Calculated properties

[r2SCAN + SOC] Tl2AlF5 [Cmcm, no. 63]: magnitude of the valence-band spin splitting = 0.00 meV, VB spin-splitting coefficient α = 0.00 eV Å, conduction-band spin splitting = 0.00 meV, coefficient α of the linear-in-k spin splitting in the conduction band = 0.00 eV Å
[r2SCAN + SOC] K2BaZn2Se4 [C2/m, no. 12]: magnitude of the valence-band spin splitting = 0.00 meV, VB spin-splitting coefficient α = 0.00 eV Å, conduction-band spin splitting = 0.00 meV, coefficient α of the linear-in-k spin splitting in the conduction band = 0.00 eV Å